Simulation summary

[PBEsol] Mn1 Ni1 Se1 Te1 [P3m1], phosphorus on the tellurium site, 25% P substitution: density of states within about 0.4 eV of the Fermi level = 0.655 states/eV per atom, spin polarisation near the Fermi level = 5.92 %, net spin moment of the cell = 12.11 μB, largest spin moment on one atom = 3.447 μB
[PBE] titanium monosilicide [Pnma], with +2.4% equibiaxial strain applied parallel to (100): density of states within about 0.4 eV of the Fermi level = 0.434 states/eV per atom
[PBE] SrAgAu4 [Cmmm]: density of states within about 0.4 eV of the Fermi level = 0.355 states/eV per atom, energy of mixing from SrAg5 and SrAu5 in the P6/mmm structure = -28.09 meV/atom
[PBE+D3(BJ)] Sb4As3Br3 [P-1]: density of states within about 0.4 eV of the Fermi level = 0.203 states/eV per atom
[PBE+D3(BJ)] W2MoVS8 [Pmm2], neutral S-on-W antisite (site 1 of 2), 24-atom cell: density of states within about 0.4 eV of the Fermi level = 0.387 states/eV per atom
[r2SCAN] Al3 Cu1 [Pm-3m]: density of states within about 0.4 eV of the Fermi level = 0.347 states/eV per atom, shear modulus (Hill average) = 44.95 GPa, Young's modulus (Hill average) = 118.1 GPa, energy of mixing from Al and Cu in the Fm-3m structure = -32.84 meV/atom, Poisson's ratio (Hill average) = 0.314, longitudinal speed of sound in a polycrystal = 6.370 km/s
[PBEsol] V1 Zr1 [Pm-3m]: density of states within about 0.4 eV of the Fermi level = 1.522 states/eV per atom, spin polarisation near the Fermi level = -13.44 %, largest spin moment on one atom = 1.483 μB
[PBEsol] ordered Ga0.5Al0.5Bi [P3m1], silicon on the gallium site, 25% Si doping, +2% biaxial strain in the (0001) plane: density of states within about 0.4 eV of the Fermi level = 0.208 states/eV per atom